3C-SiC [F-43m], Mn on C's site, charge +2, 3 unpaired electrons, Mn relaxed off the site, like an interstitial beside a vacancy | DFT-PBEsol (remark: from a small supercell, whose images affect the defect strongly) | distance from Mn to C (the 3 nearest C among the neighbors of Mn and of its starting site): 2.03 Å | stretching force constant between Mn and C (the 3 nearest C among the neighbors of Mn and of its starting site): 7.4 eV/Å² | distance from Mn to Si (the 3 nearest Si among the neighbors of Mn and of its starting site): 2.21 Å | stretching force constant between Mn and Si (the 3 nearest Si among the neighbors of Mn and of its starting site): 11.2 eV/Å² | distance from Mn to Si (the 4th to 6th nearest Si among the neighbors of Mn and of its starting site): 2.47 Å | stretching force constant between Mn and Si (the 4th to 6th nearest Si among the neighbors of Mn and of its starting site): 4.4 eV/Å²